| formula | symmetry | functional | shear modulus [GPa] | Young's modulus [GPa] |
|---|---|---|---|---|
| CaAgF3 | R3c, No. 161 | r2SCAN | 17 | 46 |
| Ni5B3 | I4/mcm, No. 140 | r2SCAN | 98 | 261 |